Crystal & Space group & System & Theory & Remark & Result \\
\hline
Si-substituted Pca2₁ Hf0.5Zr0.5O2, 3.12% of cation sites & - & fully relaxed, one Zr16Hf15SiO64 special quasirandom structure (SQS), single-domain, x_1 along the long axis and x_3 along P, with P referenced to fluorite & DFT (r2SCAN) & not checked against measurements & stress-form piezoelectric constant (e33) -1.14 C m⁻²; stress-form piezoelectric constant (e31) -1.83 C m⁻²; stress-form piezoelectric constant (e32) -1.60 C m⁻²; stress-form piezoelectric constant (e15) -0.24 C m⁻²; stress-form piezoelectric constant (e24) 0.73 C m⁻² \\
a-InGaZnO4 cooled at a rate of 3 × 10¹² K/s & - & Zn atom (bonded to 4 O; 3.74 Å from the defect) at an O vacancy (charge 0; the missing O was bonded to 1 In, 1 Ga and 2 Zn; nearest metals Ga at 1.6 Å, Zn at 1.9 Å, Zn at 2.5 Å, In at 2.5 Å and Ga at 3.5 Å) & DFT (r2SCAN) & such values missed their lab check; a learned potential made the glass & zinc-67 quadrupolar coupling C_Q 26.9 MHz; asymmetry parameter of the nuclear quadrupole interaction 0.78 \\
isolated neutral Be–Sc atom pair & - & lowest electronic state found, relative to the separated-atom limit & scalar-relativistic CCSD(T) & not checked against measurements; less sure, as one determinant describes the pair poorly & energy relative to the separated atoms at R = 1.3 Å 8.187 eV; energy relative to the separated atoms at R = 1.8 Å 2.363 eV; energy relative to the separated atoms at R = 2.2 Å 0.527 eV \\
HfZrO4 & Pc & Ta on Hf's site next to interstitial H, polar orthorhombic phase, Hf and Zr in alternate (001) planes, charge -2, C1 symmetry, local vibrational mode: the 3rd highest of 3 & DFT (r2SCAN) & - & KE(defect H)/KE(mode) 0.88; fractional contribution to the kinetic energy of the mode from one oxygen atom located 2.23 Å from the defect hydrogen 0.04; fractional contribution to the kinetic energy of the mode from one oxygen atom located 2.21 Å from the defect hydrogen 0.04 \\